barium lutetium oxide (Ba3Lu4O9) in R32, (01-12) surface plane by r2SCAN meta-GGA → surface energy 0.9 J/m2
lithium niobium sulfide (LiNb2S4) in C2/m, (001) surface plane by r²SCAN+rVV10 → surface energy 0.5 J/m2
silver lead beryllium sulfide (Ag2PbBeS4) in I-4, (121) surface plane by r²SCAN+rVV10 → surface energy 0.5 J/m2
scheelite-type SrMoO4, (112) surface plane by r2SCAN meta-GGA → surface energy 0.6 J/m2
Si2ON2 in Cmc21, (100) surface plane by r2SCAN meta-GGA → surface energy 2.7 J/m2
Na-Li compound Na14Li in I4/m, (123) surface plane by r2SCAN meta-GGA → surface energy 0.2 J/m2
Mn2Fe7Si3 in P-1, (10-1) surface by r2SCAN meta-GGA → surface energy 2.0 J/m2
ZrV17B36 in P6/mmm, (0001) surface by r2SCAN meta-GGA → surface energy 3.1 J/m2
cesium potassium bismuth fluoride (Cs6KBi3F20) in Fmm2, (100) surface plane by r²SCAN+rVV10 → surface energy 0.0 J/m2
NbFeSb in F-43m, (110) surface, no spin by r2SCAN meta-GGA → surface energy 2.1 J/m2
iron silicide (Fe3Si) in Pm-3m, (111) surface plane by r2SCAN meta-GGA → surface energy 2.1 J/m2
corundum-type Ti2O3 in R-3c, (01-12) surface plane by r2SCAN meta-GGA → surface energy 1.3 J/m2
Ca3GeO in Pnma, (010) surface plane by r2SCAN meta-GGA (remark: may be polar) → surface energy 1.1 J/m2
Na4AgAsSe in Imma, (101) surface plane by r2SCAN meta-GGA → surface energy 0.4 J/m2
sodium aluminum tin phosphide (NaAlSnP2) in P3m1, (01-12) surface plane by r²SCAN+rVV10 (remark: may be polar) → surface energy 0.7 J/m2
tungsten boride (WB3) in P63/mmc, (11-24) surface plane by r2SCAN meta-GGA → surface energy 3.0 J/m2